First-principles data

At the ωB97M-V/SMD//B3LYP-D4 level, the fifth transition state in the aqueous cleavage of the B-N bond of B(NH2)2-NHB(NH2)2 (a cluster model of boron nitride) by acid hydrolysis with H3O⁺ (3 further explicit waters, etchant at 1 mol/L, associative path; at this point: H transfer) shows a B-N Wiberg bond order (bond to the leaving group) of 0.68, an IAO partial charge of the central B of 0.82 e and a q_IAO(leaving N) of -0.69 e.